Simulation summary

Task: estimate the DFT (PBEsol) result for rhombohedral Rh₄Ni (space group R3̄m).
Answer: wavenumber of the lowest-lying optical phonon at the Brillouin zone centre (negative if imaginary) 82.79 1/cm

Task: estimate the PET-OMAD-S (machine-learned potential) result for hexagonal Sc₆IrSb₂ (space group P6̄2m).
Answer: wavenumber of the lowest-lying optical phonon at the Brillouin zone centre (negative if imaginary) 65.12 1/cm

Q: What does DFT (PBEsol) give for rhombohedral Co₂Pd₃ (space group R3̄m)?
A: The wavenumber of the lowest-lying optical phonon at the Brillouin zone centre (negative if imaginary) is 63.95 1/cm.

Task: estimate the MACE-MPA-0 (machine-learned potential) result for CsAgS3 (space group C2/c).
Answer: wavenumber of the lowest-lying optical phonon at the Brillouin zone centre (negative if imaginary) 31.08 1/cm

Task: estimate the MACE-MPA-0 (machine-learned potential) result for rhombohedral Au₄InGa₂ (space group R3̄m).
Answer: wavenumber of the lowest-lying optical phonon at the Brillouin zone centre (negative if imaginary) 32.20 1/cm

Q: What does rVV10 give for tetragonal MnAlSi (space group I4mm)?
A: The wavenumber of the lowest-lying optical phonon at the Brillouin zone centre (negative if imaginary) is 297.9 1/cm.

Q: What does MACE-MPA-0 (machine-learned potential) give for orthorhombic Ti₅C₄O (space group Immm)?
A: The wavenumber of the lowest-lying optical phonon at the Brillouin zone centre (negative if imaginary) is 177.2 1/cm.

Task: estimate the PET-OMAD-S (machine-learned potential) result for rhombohedral Pd₂AgCuIn (space group R3m).
Answer: wavenumber of the lowest-lying optical phonon at the Brillouin zone centre (negative if imaginary) 55.81 1/cm

Q: What does MACE-MPA-0 (machine-learned potential) give for rhombohedral BaMoF₆ (space group R3̄)?
A: The wavenumber of the lowest-lying optical phonon at the Brillouin zone centre (negative if imaginary) is 31.15 1/cm.

Q: What does DFT (PBEsol) give for trigonal SrBeSbH (space group P3m1)?
A: The wavenumber of the lowest-lying optical phonon at the Brillouin zone centre (negative if imaginary) is 125.8 1/cm.

Q: What does PET-MAD-S 1.6 (machine-learned potential) give for tetragonal WZnAl₂ (space group I4̄m2)?
A: The wavenumber of the lowest-lying optical phonon at the Brillouin zone centre (negative if imaginary) is 148.0 1/cm.

Task: estimate the DFT (PBEsol) result for monoclinic Ca₃Au₄Ge₂ (space group C2/m).
Answer: wavenumber of the lowest-lying optical phonon at the Brillouin zone centre (negative if imaginary) 39.46 1/cm